{"formula": "VClBr3", "sg": "Pmn21, no. 31", "xc": "r2SCAN+D3(BJ)", "ΔHf [eV/atom]": -1.2}